First-principles data

| Crystal | Space group | Case | experimental value | Method | Remark | Result |
|---|---|---|---|---|---|---|
| Al5 Cu1 | Cmmm, #65 | - | - | PBE | - | electronic DOS in a window of about ±0.2 eV centered on the Fermi energy 0.369 states/eV per atom |
| hcp Ru | P63/mmc, #194 | - | - | PBE | - | electronic DOS in a window of about ±0.2 eV centered on the Fermi energy 0.771 states/eV per atom; average Fermi velocity 6.992 10⁵ m/s |
| O2 Ti1 (001) | Pnma, #62 | 18.0-Å-thick slab | O2 Ti1 (rutile, P42/mnm): mean surface energy = 2.2 J/m² (surface enthalpy) | MACE-MPA-0 (machine-learned potential) | doubtful | E_surf 0.84 J m⁻² |
| Cu2 O24 P6 Te1 Ti3 | R3, #146 | - | - | PBEsol | - | calculated E_g 0.64 eV |
| 1T-HfSe2 | P-3m1 | sheet, 4 layers | - | MACE-MPA-0+D3(BJ) (machine-learned potential) | - | energy of cleavage 0.49 J m⁻² |
| HfO2 | P42/nmc | (100) surface, 5.4 Å film | - | PBE | - | E_surf 1.72 J m⁻² |
| Cd3 Se2 Te1 | P3m1, #156 | S incorporated on the Se sublattice (SSe) (site 1 of 2), site fraction 1/18 | - | r2SCAN | - | unit cell dimension a 4.431 Å; lattice parameter c 10.86 Å; average bond length at the dopant site (4 nearest neighbors) 2.594 Å; ΔV_atom/V_atom -0.432 % |
| Al1 C1 Hf1 Nb1 | P-3m1, #164 | - | - | PBE | - | C33 270.1 GPa; C44 120.0 GPa |
| Mg2 Pt1 | Fm-3m, #225 | Zn incorporated on the Mg sublattice (ZnMg), site fraction 1/16 | - | PBE | - | unit cell dimension a 6.257 Å; average bond length at the dopant site (4 nearest neighbors) 2.667 Å; ΔV_atom/V_atom -1.007 % |
| Pd2 Si1 | P-62m, #189 | Bi incorporated on the Si sublattice (BiSi) (site 2 of 2), x_Bi = 16.7% | - | PBE | - | electronic DOS in a window of about ±0.4 eV centered on the Fermi energy 0.178 states/eV per atom |
| HfTi2N3 | P-3m1 | neutral N vacancy (next to 6 Ti), 24-atom cell, from the pure elements | - | r2SCAN | - | E_f 3.19 eV |
| ordered GaTe0.5Se0.5 | R3m, #160 | two-dimensional structure, 2-layer-thick film | - | PBE | doubtful | IP 4.82 eV |
| monoclinic ZrO2 (001) | - | 10.4-Å-thick slab | ZrO2 (phase not stated): electron affinity = 2.5 eV | HSE06@PBE | - | electron affinity 2.81 eV |
| C54 TiSi2 (001) | - | 6.4-Å-thick slab | TiSi2 (Fddd): work function = 3.95 eV | PW91 | - | work function Φ 3.81 eV |
| epsilon-InSe | P-6m2, #187 | two-dimensional structure, 1 layer thick | - | PBE+D3(BJ) | - | IP 5.99 eV |
| C4 Mg3 Ru1 | Immm, #71 | - | - | r2SCAN+D3(BJ) | - | electronic DOS in a window of about ±0.2 eV centered on the Fermi energy 0.352 states/eV per atom |